r2SCAN+rVV10 predicts that Tl<sub>6</sub>HgMoP<sub>8</sub>O<sub>16</sub>F<sub>16</sub>(100) [C2/m, no. 12] has a surface energy γ of 0.1 J/m^2.
r2SCAN+U gives Cu<sub>2</sub>SiO<sub>4</sub> [I4<sub>1</sub>/amd, no. 141] a compression modulus of 115 GPa.
r2SCAN predicts that Mg<sub>4</sub>GeS<sub>2</sub>(311) [Fd-3m, no. 227] has a surface energy γ of 0.4 J/m^2.
PBEsol gives InTi<sub>4</sub>NbO<sub>4</sub>Te<sub>2</sub> [P4/mmm, no. 123] an average volume per atom of 17 A^3/atom.
r2SCAN gives α-quartz germanium(IV) oxide(0001) an E<sub>vac</sub> − E<sub>VBM</sub> of 8.7 eV.
HSE06, as a correction to r2SCAN+rVV10 gives V<sub>3</sub>F<sub>14</sub>(100) [P2<sub>1</sub>/c, no. 14] an IP_HSE06 of 9.30 eV and a hybrid-functional (HSE06) electron affinity at the most stable facet of 6.53 eV.
r2SCAN predicts that Pd<sub>2</sub>AuAl(110) [P4/mmm, no. 123] has a WF of 4.8 eV.
r2SCAN+U predicts that Cu2NiO4 [C2/c] has a compression modulus of 148 GPa.
the study of doping limits (r2SCAN+rVV10, against HSE06's band edges) gives Ba<sub>11</sub>Sb<sub>4</sub>Te<sub>5</sub> [Cc, no. 9] a p-type Fermi level limit above E<sub>v</sub> of 0.67 eV.
r2SCAN+rVV10 predicts that a neutral Bi vacancy in La5Au2Bi [I4/mcm] has a vacancy-induced Δμ<sub>tot</sub> of -1.15 μ_B.
HSE06 gives BaBe<sub>2</sub>As<sub>2</sub> [I4/mcm, no. 140] a calculated energy band gap of 1.5 eV.
HSE06 predicts that Mg<sub>2</sub>HfSn<sub>3</sub>I<sub>14</sub> [P1, no. 1] has an average volume per atom of 45 A^3/atom.